Simulation summary

formula & case & theory & result \\
\hline
[LaF$_5$(OH)]³⁻(aq) & singlet with an octahedral ligand arrangement & B3LYP-D4/C-PCM with 12 explicit outer waters & mean La–F bond distance 2.433 angstrom; ⟨r(La–O$_{OH}$)⟩ 2.485 angstrom; number of hydrogen bonds accepted from the solute by outer-shell water molecules 1; no. of H-bonds accepted from outer H₂O 13 \\
[LaF$_6$(H$_2$O)]³⁻(aq) & capped trigonal prismatic, singlet & B3LYP-D4/C-PCM with 12 explicit outer waters & mean La–F bond distance 2.443 angstrom; d$_{avg}$(La–OH₂) 2.751 angstrom; number of hydrogen bonds accepted from the solute by outer-shell water molecules 2; no. of H-bonds accepted from outer H₂O 11 \\